Calculated properties

Experiment gives ZnTe (zincblende, F-43m) an electron affinity of 3.53 eV (300 K). When the (11-20) surface of wurtzite ZnTe (P63mc) (8.6 Å film) is calculated with AM05, the EA is 2.94 eV.